When SrAl$_{2}$H$_{2}$ [P$\bar{3}$m1, trigonal] is calculated with PBEsol, the formation energy from the elements is -0.3 eV per atom. When Cu5Zn2Al [I4/mmm] is calculated with r²SCAN, the formation energy from the elements is -0.1 eV per atom. We ran PBEsol on MgSc$_{3}$In$_{2}$ [P$\bar{3}$m1, trigonal] and found that its formation energy from the elements is -0.4 eV per atom. When Ag$_{3}$In [Pmmn, orthorhombic] is calculated with OFR2 (remark: doubtful: it includes the strain energy of another functional's geometry), the formation energy from the elements is -0.1 eV per atom. When Mo3ReS6Te2 [#25] is calculated with rev-vdW-DF2 (remark: doubtful: it includes the strain energy of another functional's geometry), the formation energy from the elements is -0.7 eV per atom. We ran TM on MnFePdNi [P3m1, trigonal] (remark: doubtful: it includes the strain energy of another functional's geometry) and found that its formation energy from the elements is 0.1 eV per atom. We ran r²SCAN on GaAl$_{2}$P$_{3}$ [C222$_{1}$, orthorhombic] and found that its formation energy from the elements is -0.7 eV per atom. When Al$_{2}$S$_{2}$Se [I4$_{1}$md, tetragonal] is calculated with WC, the formation energy from the elements is -1.0 eV per atom. When ScBi$_{2}$SbSe$_{6}$ [Cm, monoclinic] is calculated with PET-MAD-S 1.6+D3(BJ) (machine-learned potential), the formation energy from the elements is -0.8 eV per atom. We ran vdW-DF2 on SrGe$_{2}$I$_{6}$ [C2/m, monoclinic] (remark: doubtful: it includes the strain energy of another functional's geometry) and found that its formation energy from the elements is -1.1 eV per atom. We ran HSE06 on Ti4AgC3 [P63/mmc] and found that its formation energy from the elements is -0.8 eV per atom. We ran LDA on SrCuBi [P$\bar{6}$m2, hexagonal] (remark: doubtful: it includes the strain energy of another functional's geometry) and found that its formation energy from the elements is -0.5 eV per atom. When Nb$_{8}$Mo$_{6}$IrRu [Fmmm, orthorhombic] is calculated with r²SCAN, the formation energy from the elements is -0.2 eV per atom. We ran rVV10 on Ta$_{2}$Te$_{3}$ [C2/m, monoclinic] and found that its formation energy from the elements is -0.3 eV per atom. We ran PET-OMat-S (machine-learned potential) on KLi$_{2}$Sb [Pmmn, orthorhombic] and found that its formation energy from the elements is -0.6 eV per atom. We ran HSE06 on TiCoNiCu [P4mm] (remark: doubtful: it includes the strain energy of another functional's geometry) and found that its formation energy from the elements is -0.2 eV per atom. When KReCl$_{6}$ [Fm$\bar{3}$m, cubic] is calculated with r²SCAN, the formation energy from the elements is -1.1 eV per atom. When Rb2ScAlF4Cl4 [I4/mmm] is calculated with PBEsol, the formation energy from the elements is -2.8 eV per atom. We ran PBEsol on Ti$_{2}$VN$_{3}$ [P2$_{1}$/m, monoclinic] and found that its formation energy from the elements is -1.7 eV per atom. When YbB$_{12}$ (ytterbium dodecaboride) [Fm$\bar{3}$m, cubic] is calculated with r²SCAN, the formation energy from the elements is -0.2 eV per atom. We ran optB88-vdW on Ta2NbSe6H3 [Cm] and found that its formation energy from the elements is -0.8 eV per atom. When chalcopyrite zinc silicon arsenide [I$\bar{4}$2d, tetragonal] is calculated with BEEF-vdW, the formation energy from the elements is -0.2 eV per atom. In the lab, it shows a formation enthalpy of -92.9 kJ/mol. We ran HSE06 on σ-nickel pyrophosphate (remark: not the ground state) and found that its formation energy from the elements is -2.1 eV per atom. We ran PET-MAD-S 1.6 (machine-learned potential) on K2NaPb2Cl8 [P-1] and found that its formation energy from the elements is -1.6 eV per atom. We ran r2SCAN+SOC on Ti$_{2}$TaCu$_{6}$ [P6/mmm, hexagonal] (remark: doubtful: it includes the strain energy of another functional's geometry) and found that its formation energy from the elements is -0.1 eV per atom. When ScPtGa [P$\bar{6}$2m, hexagonal] is calculated with MS0 (remark: doubtful: it includes the strain energy of another functional's geometry), the formation energy from the elements is -1.2 eV per atom. We ran r2SCAN+rVV10 on a two-dimensional structure of Sb$_{6}$SeTe$_{8}$ [C2/m, monoclinic] (1L) (remark: doubtful: it includes the strain energy of another functional's geometry) and found that its formation energy from the elements is -0.1 eV per atom. We ran PBEsol on V$_{2}$AuS$_{4}$ [Imm2, orthorhombic] and found that its formation energy from the elements is -0.9 eV per atom. When Ti2V2Mn [I4/mmm] is calculated with MACE-MPA-0 (machine-learned potential), the formation energy from the elements is -0.1 eV per atom. When Sc$_{3}$In$_{2}$AlN$_{6}$ [Amm2, orthorhombic] is calculated with PBEsol, the formation energy from the elements is -1.1 eV per atom. We ran PBEsol on Ta4Nb2Al7 [R3m] and found that its formation energy from the elements is -0.3 eV per atom. We ran r²SCAN on ZrNb$_{2}$Ti$_{3}$Ge$_{2}$Si [Amm2, orthorhombic] and found that its formation energy from the elements is -0.7 eV per atom.